* interstitial H near the interface of SiO2 on relaxed Si0.75Ge0.25(001), 5.8 Å from interface 2 in a-SiO$_{2}$, bonded to 1 O for q = +1 and to 1 Si for q = -1: r2SCAN meta-GGA (remark: one site in one model; shallow levels aren't counted; its depth differs with its charge) thermodynamically stable charge state for E$_{F}$ at the Si$_{0.75}$Ge$_{0.25}$ valence band maximum 1 e, q(E$_{F}$ = E$_{CBM}$), Si$_{0.75}$Ge$_{0.25}$ -1 e